DFT results

Within harmonic transition-state theory on rev-vdW-DF2, adsorbed Al(CH3)3 splitting into adsorbed Al(CH3)2 and adsorbed CH3 on the Al-terminated (110) facet of Al3Ta, precovered with 3.6 N(CH3)2 nm⁻² (surface cell area 1.4 nm²) (remark: this method missed its lab check on clean surfaces' barriers; the layer rearranges into a higher form than its reference, and a lower one may exist; the saddle has no imaginary mode on a rigid slab; the barrier may be too low, as DFT didn't follow the whole path; the saddle is mainly another motion than the bond's breaking) is found to have a log10 of the site-normalized backward rate constant in s⁻¹ at unit coverages, 300 °C of 4.2. Within r²SCAN, migration of the Co interstitial in θ-Al2O3 (path: the lowest for long-range travel along one line, charge 0) (remark: a rival form or path lies close; the supercell may bias an open shell's anisotropy; not checked against measurements) is found to have a migration barrier at a hydrostatic volumetric strain of -1.5% of 0.100 eV, a migration barrier at a hydrostatic volumetric strain of +1.5% of 0.096 eV, an Em at -2% biaxial (001) in-plane strain of 0.116 eV, an Em at +2% biaxial (001) in-plane strain of 0.061 eV, an activation energy for migration with uniaxial stress along [100] giving -1% strain of 0.096 eV and an activation energy for migration with uniaxial stress along [100] giving +1% strain of 0.105 eV. Within RPBE, a single O adatom on bare CoSi2(111), ending in a Si-Co-Si trilayer (remark: the same calculation in r2SCAN+rVV10 missed its lab check on barriers) is found to have a surface migration energy by the hopping mechanism, easiest direction of 0.487 eV. the aqueous cleavage of the Al-O bond of Al(OH)F(H2O)-OAl(OH)2(H2O) (a cluster model of Al2O3) by H2O2 (keeping its O-O bond) (3 further explicit waters, etchant at 1 mol/L, a path on which the metal first binds the new group) was studied in r²SCAN-D4/SMD//B3LYP-D4 (remark: this method missed its lab check; includes the metal's uptake of water; the metal may hold too few waters; forms with a further bridge, which can be much lower, were left out), where its Gibbs free energy change from the separated reactants to the product complex at 25 °C equals -12.1 kJ/mol.